Computed values

LuLaO3 (space group P3m1), [11-20] axis strained uniaxially by +1.5%; PBEsol; average transverse strain: -0.634 %
Al3Ga3N4P2 (space group P3m1), [11-20] axis strained uniaxially by -3%; r2SCAN; average transverse strain: 0.734 %
NiPd4Co5 (space group P3m1), [1-100] axis strained uniaxially by -2%; PBEsol; average transverse strain: 0.630 %
AlGa2N2P (space group P63mc), [1-100] axis strained uniaxially by -3%; r²SCAN+rVV10; average transverse strain: 0.773 %
ZnNi8 (space group I4/mmm), [110] axis strained uniaxially by +1%; PBEsol; average transverse strain: -0.369 %
ordered GaAs0.4Sb0.6 (space group I-4m2), [110] axis strained uniaxially by +1.6%; HSE06; average transverse strain: -0.436 %
Al3Co (space group P63/mmc), [0001] axis strained uniaxially by +2.25%; r2SCAN; average transverse strain: -0.228 %
AlZnV4C2 (space group P-6m2), [1-100] axis strained uniaxially by +1%; r2SCAN; average transverse strain: -0.217 %
Hg5MgSeTe5 (space group P3m1), [1-100] axis strained uniaxially by -0.75%; r2SCAN; average transverse strain: 0.278 %
CuNa5N2 (space group I4/mmm), [001] axis strained uniaxially by +0.5%; r2SCAN; average transverse strain: -0.064 %
GaTlSSe (space group P3m1), [1-100] axis strained uniaxially by +2.25%; HSE06+D3; average transverse strain: -0.627 %
Cu2PtSc2 (space group I4/mmm), [110] axis strained uniaxially by -2.4%; r2SCAN; average transverse strain: 0.682 %